According to Stillinger-Weber (force field), CdHg2STe2 (C222) (remark: doubtful: it relaxed to a cell whose proportions differ from the given one's by over 8%) has an incompressibility of 40 GPa.
At the PBEsol level, WV2SiC4 (P3m1) shows an incompressibility of 227 GPa.
At the PET-OMAD-S (machine-learned potential) level, V2TiTa2N5 (P3m1) shows an incompressibility of 297 GPa.
At the PBEsol level, ordered Rb0.5Na0.5Br (R-3m) shows an incompressibility of 17 GPa.
According to PBEsol, Na2PbGeTe4 (I-42m) has an incompressibility of 24 GPa.
According to HSE06+D3(BJ), ordered VMo0.5W0.5O5 (P-4) (remark: not the ground state) has an incompressibility of 31 GPa.
According to SevenNet-0 (machine-learned potential), In2Rh (P4/mmm) has an incompressibility of 90 GPa.
At the PET-OMAD-S (machine-learned potential) level, Al4CdN4Te (R3m) shows an incompressibility of 86 GPa.
According to HSE06, SrZn2Y (Fm-3m) has an incompressibility of 40 GPa.
At the PET-MAD-S 1.6 (machine-learned potential) level, TaLuN2 (P6_3/mmc) shows an incompressibility of 245 GPa.
According to PBEsol, GaPdBaSi2 (I4mm) has an incompressibility of 81 GPa.
At the PET-MAD-S 1.6 (machine-learned potential) level, TiTa2N3 (P6_3/mmc) shows an incompressibility of 281 GPa.